Simulation summary

compound & case & functional & remark & Zr 3d5/2 binding energy (referenced to the vacuum level of the adsorbate-free surface, calibrated to one measured line) [eV] \\
\hline
hydroxylated monoclinic ZrO2 (-111) facet with 4.5 μ-OH groups per nm² & surface Zr atom (bonded to 6 O, and to O of the adsorbate; 1.2 Å below the adsorbate-free surface's top heavy atom) beside intact adsorbed benzaldehyde, adsorbed at an areal density of 0.75/nm² & r²SCAN ΔSCF on r²SCAN+rVV10 geometries & its lab check passed, but had no case like this; its calibration, in a metal, may not carry over; a bond of the surface opens; less sure for a transition metal in a compound & 186.28 \\